Calculated properties

formula; case; theory; remark; result
Pt 3-atom cluster supported on TiN(111) with a complete F layer occupying the next layer of N sites; energetically lowest form found, including reactive binding to the surface; r2SCAN+rVV10; "this method missed its lab check; it reacts with the surface, and a lower structure may well be missing; an idealized termination"; "island binding energy per atom with respect to well-separated adatoms (> 0 if bound) 0.94 eV; E_form per atom (vs. bulk metal) 1.17 eV"
Ag ad-cluster of 2 atoms on Rh(111); lowest-energy structure found, unreacted with the surface; r2SCAN+rVV10; "this method missed its lab check; the slab's magnetism may be an artefact"; "island binding energy per atom with respect to well-separated adatoms (> 0 if bound) 0.09 eV; detachment energy of one atom to an isolated adatom 0.18 eV; E_form per atom (vs. bulk metal) 0.22 eV; Eb/n relative to isolated gas-phase atoms (positive = bound) 2.95 eV"
molybdenum cluster (n = 5) on a bare IrO2(110) substrate; lowest-energy structure found, unreacted with the surface; r2SCAN+rVV10; "this method missed its lab check; may include a change of the surface itself; rests on an intact structure that is metastable against reacting with the surface; the thin slab distorts"; "island binding energy per atom with respect to well-separated adatoms (> 0 if bound) 0.25 eV; detachment energy of one atom to an isolated adatom -0.06 eV"
supported Mg_6 cluster on bare m-HfO2(-111); lowest-energy structure found, unreacted with the surface; HSE06+D3(BJ)//r2SCAN+rVV10; "the same calculation in r2SCAN+rVV10 missed its lab check; a larger cell may hold a lower, longer shape; rests on an intact structure that is metastable against reacting with the surface"; island binding energy per atom with respect to well-separated adatoms (> 0 if bound) 0.29 eV
2-atom Cu cluster supported on α-cristobalite SiO2(101) with a single-silanol density of 4.9 nm⁻²; lowest-energy structure found, unreacted with the surface; DFT (PBEsol); "the same calculation in r2SCAN+rVV10 missed its lab check; the intact adatom is only metastable"; "island binding energy per atom with respect to well-separated adatoms (> 0 if bound) 1.22 eV; detachment energy of one atom to an isolated adatom 2.45 eV"
Ta_3 cluster on monolayer MoTe2; lowest-energy structure found, unreacted with the surface; DFT (PBEsol); "the same calculation in r2SCAN+rVV10 missed its lab check; rests on an intact structure that is metastable against reacting with the surface"; "island binding energy per atom with respect to well-separated adatoms (> 0 if bound) 2.46 eV; detachment energy of one atom to an isolated adatom 4.28 eV; E_form per atom (vs. bulk metal) 3.71 eV; Eb/n relative to isolated gas-phase atoms (positive = bound) 5.22 eV"
a 5-atom Pd cluster on monolayer 1T-PtSe2; lowest form found, unreacted with the surface; r2SCAN+rVV10; "this method missed its lab check; rests on an intact structure that is metastable against reacting with the surface"; "island binding energy per atom with respect to well-separated adatoms (> 0 if bound) 0.35 eV; detachment energy of one atom to an isolated adatom 0.51 eV; Eb/n relative to isolated gas-phase atoms (positive = bound) 3.07 eV; E_3 + E_2 − EN (adsorbed clusters, N the total number of atoms) 0.80 eV"
niobium cluster (n = 2) on a bare ZrN(100) substrate; lowest-energy structure found, unreacted with the surface; RPBE; the same calculation in r2SCAN+rVV10 missed its lab check; "island binding energy per atom with respect to well-separated adatoms (> 0 if bound) 1.03 eV; detachment energy of one atom to an isolated adatom 2.07 eV; E_form per atom (vs. bulk metal) 1.94 eV; Eb/n relative to isolated gas-phase atoms (positive = bound) 4.45 eV"